formula; space group; case; functional; remark; result
monoclinic HfO2; P21/c; substitutional S impurity at the O site next to a substitutional Ti impurity at the Hf site (SO–TiHf), charge +1, spin 1/2, on the O site with 3 Hf at a mean 2.08 Å, about C1 symmetry, nucleus: Ti with 6 O at 1.87 to 2.45 Å and 1 S at 2.32 Å, part of the defect, 2.32 Å from the atom with the most spin; r2SCAN on HSE06 geometries; "transition-metal guests' couplings missed their lab check; this charge is never the stable one; in a test radical the isotropic part was over 25% off the all-electron value"; "isotropic ⁴⁷Ti hyperfine coupling a 0.36 MHz; axial ⁴⁷Ti hyperfine coupling b (A∥ = a + 2b) -0.61 MHz"
amorphous In-Ga-Zn oxide (In:Ga:Zn = 1:3:6); -; O atom (neighbours Ga at 1.86 Å (which has 4 O), Zn at 2.02 Å (4 O), Zn at 2.03 Å (4 O), Zn at 2.11 Å (4 O)), defect-free, quenched sample 8; HSE06 ΔSCF on r2SCAN geometries; "not checked against measurements; a learned potential made the glass"; core-level O 1s binding-energy shift (relative to its element's mean in the defect-free film) 0.45 eV
saddle point for breaking the In-N bond of the In(NH2)2(NH3)-NHIn(NH2)2(NH3) cluster (InN model) by the OH⁻ anion in water; -; "3 further explicit waters, etchant at 1 mol/L, hydrolysis; at this point: In-N breaks"; ωB97M-V/SMD//B3LYP-D4; -; "In-N Wiberg bond order (bond to the leaving group) 0.11; intrinsic atomic orbital charge on the central In 1.41 e; intrinsic atomic orbital charge on the leaving N -1.04 e"
C2H6 adsorbed on bare Ti(0001); -; coverage 0.84 per nm², intact; r2SCAN+rVV10; "this method missed its lab check; the slab's magnetism is unchecked; the slab's magnetism is probably much exaggerated"; adsorption energy (negative if bound) -0.23 eV